With DFT (PBE), we obtain for the (112) surface of La2Sb (I4/mmm) a surface formation energy of 0.71 J/m². With r2SCAN meta-GGA, we obtain for a (112) slab of CoTa<sub>4</sub>Si (No. 97) (spin-paired calculation) a surface formation energy of 2.90 J/m². With r2SCAN meta-GGA, we obtain for a (111) slab of C15 V<sub>2</sub>Ta a surface formation energy of 2.92 J/m². With r2SCAN meta-GGA, we obtain for the (10-14) surface of NbVC2 (R-3m) a surface formation energy of 1.46 J/m².